Compound & Symmetry & Case & Method & Remark & Result \\
\hline
LiC & Immm & -2% biaxial strain in the (001) plane & PBE & - & E(ε) − E(0) 3.737 meV/atom; avg. in-plane stress (+ = tension) -2.626 GPa \\
GaBN2 & No. 25 & at the lattice parameters of AlBN2 & rev-vdW-DF2 & doubtful & directionally averaged hole effective mass (harmonic mean) 0.738 m_0 \\
skutterudite iridium triantimonide & - & under uniaxial strain of -2.4% in the [111] direction, other dimensions fixed & HSE06 & - & calculated minimum direct band gap 0.774 eV \\
Al2NiCo & No. 10 & +0.75% isotropic strain within the (010) plane & PBE & - & volume per atom 12.6 Å3/atom \\
VTiCN & No. 123 & - & PET-MAD-S 1.6 (machine-learned potential) & - & compression modulus 248 GPa \\
NiPtSi & No. 194 & - & PET-OMAD-S (machine-learned potential) & - & volume per atom 12.4 Å3/atom \\
AuSbBiBr & P3m1 & at 2 GPa & PBE & - & a 3.978 angstrom; unit-cell parameter c 24.13 angstrom; calculated density 9.156 g/cm3; average nearest-neighbor distance ⟨dNN⟩ 2.951 angstrom; average distance from the Bi site to its 6 nearest neighbors 3.006 angstrom \\
ScLaSi2O7 & No. 5 & under biaxial strain of -3% in the (001) plane, other dimensions fixed & PBE & - & average nearest-neighbor distance ⟨dNN⟩ 1.726 angstrom; shortest Sc–neighbor distance in the first coordination shell 2.037 angstrom; first-shell Sc bond distance (max.) 2.170 angstrom \\
InGa3B2N6 & No. 156 & - & rev-vdW-DF2 & - & calculated density 5.334 g/cm3; average nearest-neighbor distance ⟨dNN⟩ 1.857 angstrom; a 2.877 angstrom; unit-cell parameter c 18.66 angstrom; average distance from the In site to its 4 nearest neighbors 2.446 angstrom \\
AlGaSb2 & No. 115 & -1% isotropic strain within the (001) plane & HSE06@PBE & - & calculated minimum direct band gap 1.002 eV \\
NbTaO5 & No. 8 & -2.25% isotropic strain within the (001) plane & PET-MAD-S 1.6 (machine-learned potential) & - & volume per atom 17.1 Å3/atom \\
Cu2Mn2AsBi & P4mm & - & PBE & - & magnetic moment per atom 1.32 μ_B/atom \\
chalcopyrite cadmium tin arsenide & - & - & PBEsol & - & lowest optical-branch frequency at the BZ center (negative for an imaginary mode) 38.97 cm^-1 \\
RuCoB & Fmmm & on the lattice of FeCoB & PBE & - & average nearest-neighbor distance ⟨dNN⟩ 2.137 angstrom; average distance from the Ru site to its 15 nearest neighbors 2.483 angstrom \\
TiWCSi & No. 160 & - & PBEsol & - & volume per atom 12.8 Å3/atom \\
cupric oxide (CuO) & - & free-standing 2D crystal & PBE & doubtful: a missing or small moment may come from starting with too little spin, or none & work function Φ 4.93 eV \\
SnSi3 & R-3m & - & GFN1-xTB (tight binding) & - & volume per atom 25.2 Å3/atom \\
ZrHf2Se6 & No. 164 & - & r2SCAN+rVV10 & - & volume per atom 25.4 Å3/atom \\
MoZrTa2C2 & No. 156 & - & PET-OMAD-S (machine-learned potential) & - & compression modulus 208 GPa \\
NbSnS4 & - & sheet, +0.75% uniaxial strain in its plane, at right angles to a shortest lattice vector & PBEsol & - & work function Φ 5.70 eV \\
Tl3AsSe2S & No. 8 & ε_[001] = +1.6%, uniaxial & PBEsol & - & me* 0.33 m_0 \\
MoWO6 & No. 4 & -3% isotropic strain within the (001) plane & rSCAN & doubtful & directionally averaged hole effective mass (harmonic mean) 1.646 m_0 \\
SnZnGe2O7 & No. 5 & - & LDA & - & me* 0.25 m_0 \\
LaOH & No. 70 & at 9 GPa & optB88-vdW & - & me* 0.52 m_0 \\
NaKSe & No. 129 & - & PBEsol0 & - & calculated minimum direct band gap 3.746 eV \\
MgScGaO4 & R3m & - & PBEsol & without LO-TO splitting & top zone-centre optical mode 662 cm^-1 \\
Sb2S3 & - & sheet, +1.6% uniaxial strain along a shortest lattice vector & HSE06@PBE & - & electron affinity χ 5.09 eV \\
SnGeSi2O8 & Pm & - & rigid-ion Morse (force field) & - & lowest optical-branch frequency at the BZ center (negative for an imaginary mode) -99.88 cm^-1 \\
Ge3HfTi2O9 & No. 99 & - & rVV10 & - & a 3.857 angstrom; unit-cell parameter c 13.40 angstrom; calculated density 5.300 g/cm3; average nearest-neighbor distance ⟨dNN⟩ 1.975 angstrom \\
Sn3SiO8 & No. 65 & under biaxial strain of +3% in the (100) plane, other dimensions fixed & PBE & - & average nearest-neighbor distance ⟨dNN⟩ 1.958 angstrom; shortest O–neighbor distance in the first coordination shell 1.880 angstrom; first-shell O bond distance (max.) 2.088 angstrom \\
PbZrGeSiO8 & No. 3 & - & MACE-MPA-0 (machine-learned potential) & - & lowest optical-branch frequency at the BZ center (negative for an imaginary mode) 93.36 cm^-1 \\
La2Be3P4 & No. 187 & - & PBEsol+SOC & - & calculated energy gap 0.00 eV \\